First-principles data

Task: estimate the r2SCAN molecular dynamics result for the recoil ejection of H from the surface of H-passivated Si(110) (initially one H per top-layer Si) with HF added at a coverage of 1.6 nm⁻² (H atom 0.71 Å below the topmost atom, with 1 H-Si bond to the surface, 4.434 eV recoil along the outward surface normal, 1.25 nm² cell, 0 K, single trajectory).
Answer: perpendicular kinetic energy E$_{⊥}$ of H at 1.88 fs 4.01 eV, perpendicular kinetic energy E$_{⊥}$ of H at 3.95 fs 2.79 eV, perpendicular kinetic energy E$_{⊥}$ of H at 6.54 fs 1.40 eV, perpendicular kinetic energy E$_{⊥}$ of H at 10.15 fs 0.65 eV, perpendicular kinetic energy E$_{⊥}$ of H at 14.98 fs 0.35 eV and perpendicular kinetic energy E$_{⊥}$ of H at 22.2 fs 0.21 eV